Calculated properties

With Boltzmann equation in r²SCAN, with O's mass set to 4, we obtain for cubic perovskite BaSnO3 (temperature: 300, grain: 20, mass of: O, mass: 4.0) a mean lattice thermal conductivity in grains of 20 nm at 300 K by the Boltzmann equation in r2SCAN, with one element's mass changed of 6.96 W/(m K). Calculations on chalcopyrite BeSnP2 (temperature: 300, grain: 20, mass of: Be, mass: 24.3) with Boltzmann equation in r²SCAN, with Be's mass set to 24.3 yield a mean lattice thermal conductivity in grains of 20 nm at 300 K by the Boltzmann equation in r2SCAN, with one element's mass changed of 3.99 W/(m K). Calculations on Ca6ZrO8 [Fm-3m] (temperature: 300, grain: 20, mass of: O, mass: 79.0) with Boltzmann equation in r²SCAN, with O's mass set to 79 yield a mean lattice thermal conductivity in grains of 20 nm at 300 K by the Boltzmann equation in r2SCAN, with one element's mass changed of 2.48 W/(m K). With Boltzmann equation in r²SCAN+rVV10, with S's mass set to 79, we obtain for Zn2TeS [R3m] (temperature: 300, grain: 20, mass of: S, mass: 79.0) a mean lattice thermal conductivity in grains of 20 nm at 300 K by the Boltzmann equation in r2SCAN, with one element's mass changed of 2.92 W/(m K).